First-principles data

Task: estimate the DFT-PBEsol result for Ba1 Ge1 In4 Si2 [P4/mmm, no. 123].
Answer: lowest optical-branch frequency at the BZ center (negative for an imaginary mode) 46.04 cm-1

Q: What does PET-OMat-S (machine-learned potential) give for the Ni-Rh-Al compound NiRhAl$_2$ [Fm$\bar{3}$m, no. 225]?
A: The lowest optical-branch frequency at the BZ center (negative for an imaginary mode) is 164.3 cm-1.

Task: estimate the PET-MAD-S 1.6 (machine-learned potential) result for the magnesium aluminum nitride Mg$_2$Al$_6$N [Fm$\bar{3}$m, no. 225].
Answer: lowest optical-branch frequency at the BZ center (negative for an imaginary mode) -173.7 cm-1

Task: estimate the DFT-PBEsol result for the Cr-Mn-Fe compound CrMn$_2$Fe [Fm$\bar{3}$m, no. 225] (remark: doubtful).
Answer: lowest optical-branch frequency at the BZ center (negative for an imaginary mode) 236.6 cm-1

Task: estimate the hybrid DFT (HSE06) result for the lanthanum iridium gallium silicide LaIr$_2$GaSi [I4mm, no. 107].
Answer: lowest optical-branch frequency at the BZ center (negative for an imaginary mode) 117.5 cm-1

Task: estimate the HSE06+D3(BJ) result for AgSbS16F6 [C2/c] (at 1 GPa).
Answer: lowest optical-branch frequency at the BZ center (negative for an imaginary mode) 28.41 cm-1

Task: estimate the MACE-MPA-0 (machine-learned potential) result for cubic antiperovskite Ba$_3$SnO (+3% uniaxial strain along [001], other dimensions held).
Answer: lowest optical-branch frequency at the BZ center (negative for an imaginary mode) 40.07 cm-1

Task: estimate the MACE-MPA-0 (machine-learned potential) result for the Fe-Cu compound FeCu [P4/mmm, no. 123].
Answer: lowest optical-branch frequency at the BZ center (negative for an imaginary mode) 163.8 cm-1

Q: What does SevenNet-0 (machine-learned potential) give for the Mg-Ag-Zn compound MgAg$_2$Zn$_6$ [C2/m, no. 12]?
A: The lowest optical-branch frequency at the BZ center (negative for an imaginary mode) is 36.81 cm-1.

Q: What does PET-OMat-S (machine-learned potential) give for As2 Ba3 Si2 [Immm, no. 71]?
A: The lowest optical-branch frequency at the BZ center (negative for an imaginary mode) is -32.43 cm-1.

Q: What does PET-OMAD-S (machine-learned potential) give for the magnesium tin mercury telluride Mg$_2$Sn$_2$HgTe$_5$ [Cm, no. 8]?
A: The lowest optical-branch frequency at the BZ center (negative for an imaginary mode) is 25.50 cm-1.

Task: estimate the rVV10 result for C$_{18}$H$_4$Br$_4$N$_4$S$_4$ [P$\bar{1}$, no. 2].
Answer: lowest optical-branch frequency at the BZ center (negative for an imaginary mode) 35.99 cm-1

Q: What does DFT-PBEsol give for Br2 Ca1 I2 Rb2 [I4/mmm, no. 139]?
A: The lowest optical-branch frequency at the BZ center (negative for an imaginary mode) is 29.75 cm-1.

Task: estimate the PET-OMat-S+D3(BJ) (machine-learned potential) result for C$_{14}$H$_4$Se$_{12}$ [P2$_1$, no. 4].
Answer: lowest optical-branch frequency at the BZ center (negative for an imaginary mode) 17.99 cm-1

Q: What does SevenNet-0 (machine-learned potential) give for MgTi3Cu4 [R-3m]?
A: The lowest optical-branch frequency at the BZ center (negative for an imaginary mode) is 69.47 cm-1.

Task: estimate the r²SCAN+D3(BJ) result for Br1 C1 N1 [Pmmn, no. 59] (at 1.5 GPa).
Answer: lowest optical-branch frequency at the BZ center (negative for an imaginary mode) 68.42 cm-1

Task: estimate the PET-OMat-S (machine-learned potential) result for ordered Hf$_{0.6}$Zr$_{0.4}$O$_2$ [R$\bar{3}$m, no. 166].
Answer: lowest optical-branch frequency at the BZ center (negative for an imaginary mode) 68.58 cm-1

Q: What does rVV10 give for Pt1 Re1 S3 Se1 [P3m1, no. 156]?
A: The lowest optical-branch frequency at the BZ center (negative for an imaginary mode) is 31.95 cm-1.

Q: What does DFT-PBEsol give for Pd5P [C2/m]?
A: The lowest optical-branch frequency at the BZ center (negative for an imaginary mode) is 63.47 cm-1.

Task: estimate the PET-MAD-S 1.6 (machine-learned potential) result for the calcium gold carbide Ca$_2$AuC [Cmcm, no. 63].
Answer: lowest optical-branch frequency at the BZ center (negative for an imaginary mode) 53.59 cm-1

Task: estimate the MACE-MPA-0 (machine-learned potential) result for NiPtO3 [R-3].
Answer: lowest optical-branch frequency at the BZ center (negative for an imaginary mode) 147.3 cm-1

Task: estimate the hybrid DFT (HSE06) result for H1 Na1 Te1 [P2$_1$/m, no. 11].
Answer: lowest optical-branch frequency at the BZ center (negative for an imaginary mode) 34.42 cm-1

Q: What does PET-OMat-S (machine-learned potential) give for HfNi4Zn [F-43m]?
A: The lowest optical-branch frequency at the BZ center (negative for an imaginary mode) is 91.46 cm-1.

Q: What does PET-MAD-S 1.6 (machine-learned potential) give for YSc4BN6 [P2/m]?
A: The lowest optical-branch frequency at the BZ center (negative for an imaginary mode) is -647.5 cm-1.